Task: estimate the r²SCAN (VASP, relaxed) result for S for Si in the film (site 1, with 4 Ti and 3 Si as neighbours) at a contact of amorphous Ti0.50(Si,Ge)0.50 on Si0.5Ge0.5, sample 4.
Answer: impurity segregation energy from the bulk -2.58 eV, ΦBn shift 0.164 eV and dopant-induced volume change -3.95 Å^3

Q: What does LDA (SIESTA, unrelaxed, basis: double-ζ polarised, transmission mesh ang: 100) give for a Ru (10-13) GB with C segregated to interstices 1 and 3 and O to interstice 2?
A: The specific grain boundary resistance is 0.7073 fΩ m².

Task: estimate the the mean of r²SCAN and BEEF-vdW result for chemisorbed O on 1 ML V/Ru(0001) strained by -3%.
Answer: Ead of O at 1/4 ML coverage -5.63 eV, E_ads(O) from 1/4 to 1/2 ML -4.80 eV, differential Ead of O (θ from 1/2 to 1 ML) -3.57 eV and ν⊥(O) at 1/4 ML 525 1/cm

Task: estimate the PET-MAD (a learned potential) result for the Mo Σ9(114) GB with interstitial O at site 1.
Answer: E_seg per defect -2.10 eV, grain boundary energy (GBE) 0.25 J/m² and excess volume 0.402 Å

Task: estimate the r²SCAN (VASP, relaxed) result for the selenium impurity occupying germanium site 16, surrounded by 8 Ti, in an amorphous Ti0.50(Si,Ge)0.50 film contacting Si0.5Ge0.5 (wide sample 2).
Answer: impurity segregation energy from the bulk -2.56 eV, ΦBn shift 0.0159 eV and dopant-induced volume change 0.319 Å^3

Q: What does PET-MAD (a learned potential) give for oxygen adsorbed on Mo(110) strained by +4%?
A: The Ead of O at 1/4 ML coverage is -5.07 eV, the E_ads(O) from 1/4 to 1/2 ML is -4.91 eV, the differential Ead of O (θ from 1/2 to 1 ML) is -4.33 eV and the ν⊥(O) at 1/4 ML is 444 1/cm.

Task: estimate the r2SCAN meta-GGA result for sample 2 of the contact of amorphous Ti0.50Si0.50 on silicon with Si replaced by In at plane 4, site 4 (4 Si neighbours).
Answer: dopant-induced volume change 6.85 Å^3, energy left over after taking out the dopant atom 0.00074 eV and unsigned residual change in volume following dopant removal 0.22 Å^3

Task: estimate the PET-MAD (a learned potential) result for a (10-12) grain boundary in Ru with C in hole 1 and C for its tight atom.
Answer: E_seg per defect -0.68 eV, grain boundary energy (GBE) -0.529 J/m² and excess volume 0.624 Å

Task: estimate the the mean of r²SCAN and BEEF-vdW result for oxygen on a +3.5% strained platinum (111) surface with a layer of silver just beneath the top atomic layer.
Answer: Ead of O at 1/4 ML coverage -1.52 eV, Δφ(θ = 1/4 ML) -0.16 eV, ν⊥(O) at 1/4 ML 399 1/cm and ΔE for exchanging the top two layers in the presence of oxygen 0.41 eV/atom

Q: What does r²SCAN (VASP, on a learned potential's structure) give for O migration along the O–Si⁴⁺–O path at the Si(001)/SiO2 interface in the +1 charge state under +2.0% strain (model B, around site 16, Si–O–Si angles 143° and 152°)?
A: The formation energy (references: atom in bulk crystalline Si, host with the same charge) is 4.34 eV and the reaction energy ΔE for the diffusion step is 0.165 eV.

Task: estimate the PET-MAD (a learned potential, unrelaxed) result for As-doped a-Ti0.50(Si,Ge)0.50/Si0.5Ge0.5 contact sample 16 (dopant on Si site 1, layer 1, coordination: 2 Ti + 3 Si).
Answer: impurity segregation energy from the bulk -0.584 eV

Q: What does PET-MAD (a learned potential) give for Ge hopping along Si⁰-Si³⁺-O at a Si(001)/SiO2 interface, model A (entry 2: Si-Si 2.33 Å, Si-O-Si 124°)?
A: The reaction energy ΔE for the diffusion step is 0.568 eV and the migration barrier is 1.33 eV.